First-principles data

According to transition-state theory on RPBE with r2SCAN+rVV10's prefactor, a single W adatom on Ni-substituted Cu(100) (Ni in 1/4 of the top layer) (remark: not checked against measurements; probably depends on the cell's size; functionals disagree on its spin; the added element's arrangement is assumed; the prefactor is assumed, and may be tenfold off) has a rate per path of exchange with a surface atom (25 °C) of 1.6e+06 s⁻¹, a rate per path of exchange with a surface atom (100 °C) of 3.1e+07 s⁻¹, a rate per path of exchange with a surface atom (250 °C) of 9.1e+08 s⁻¹ and a rate per path of exchange with a surface atom (400 °C) of 5.9e+09 s⁻¹.